| Formula | Symmetry | Theory | Computed energy gap [eV] |
|---|---|---|---|
| C₂₀H₁₂N₄S₄ | C2/c | PBEsol+D3(BJ) | 1.24 |
| Cd₅ZnS₂Te₄ | P3m1 | r2SCANh | 1.13 |